Simulation summary

The (11-20) surface of FeCoSi4 in R-3m (7.6 Å film) was studied in DFT (PBE) (remark: doubtful), where its density of states N(E) averaged over approximately EF ± 0.2 eV equals 0.671 states/eV per atom.

Within DFT (PBEsol), wurtzite aluminum antimonide in P6₃mc is found to have an a-axis lattice constant of 4.348 Å, a lattice parameter c of 7.160 Å, a crystal density of 4.213 g/cm³, an avg. NN distance rNN of 2.668 Å and a mean separation ⟨d⟩ between antimony and its 4 closest neighbors of 2.670 Å. Experiment gives AlSb (cubic, F-43m) a density of 4.26 g/cm³ (298 K).

Within DFT (LDA), the (100) surface of Mn₂Sb (dimanganese antimonide) in P4/nmm (3.9 Å film) (remark: not the ground state) is found to have an electron work function of 4.28 eV.

The (110) surface of LiAgCl₂ in P4/mmm (13.3 Å film) was studied in RPBE, where its ionisation energy equals 4.69 eV.

The point defect Va_Nb (q = 0) in Na₂TaNbO₆ in R3 (40-atom cell) was studied in AM05, where its total spin moment ms of the cell equals 5 μ_B and its maximum atom-resolved spin moment equals 0.799 μ_B.

A two-dimensional crystal of Ga₆Te₃Se₂S was studied in HSE06@PBE, where its calculated energy band gap equals 1.74 eV.

Within DFT (LDA), Sb₈Te₄SeS₇ in Pm is found to have a hole effective mass mh* harmonically averaged over directions of 0.522 m_0.

Within DFT (PBE), the (100) surface of cristobalite-type aluminum phosphate in I-4 (7.6 Å film) is found to have an avg. NN distance rNN of 1.590 Å, a slab thickness between the outermost nuclei of 6.887 Å and a shortest interatomic distance of 1.465 Å.

Within DFT (LDA), the (110) surface of Li₂AuGa in F-43m (10.9 Å film) is found to have a calculated energy band gap of 0.00 eV.

Within HSE06@PBE, the (010) surface of ordered Sn₀.₅Si₀.₅O₂ in Cmmm (6.5 Å film) is found to have an ionisation energy of 8.87 eV.

A film with its surfaces parallel to the (101) planes of Al₂Cu (about 8 Å thick, with Rh for the outermost Cu) was studied in DFT (PBEsol), where its electron work function equals 4.72 eV.

The (110) surface of ordered RbCl₀.₅Br₀.₅ in P4/mmm (11.6 Å film) was studied in PBE0@PBE, where its calculated minimum vertical band gap equals 5.771 eV.

CaPb₃I₈ in P-3m1 was studied in PBE+D3(BJ), where its cell volume per atom equals 41.3 Å3/atom.

Within rev-vdW-DF2, AsGaSe₂Te in Cm is found to have a cell volume per atom of 24.4 Å3/atom.

A two-dimensional crystal of GaTe (gallium telluride) was studied in PBE+D3(BJ), where its CBM depth below vacuum equals 3.77 eV.

Within DFT (PBE), SrHg₂Si₂ in Imm2 (under -1.2% of biaxial strain in the (001) plane (on the ordered crystal's own axes)) is found to have an a-axis lattice constant of 4.013 Å, a cell length b of 5.168 Å and a lattice parameter c of 11.35 Å.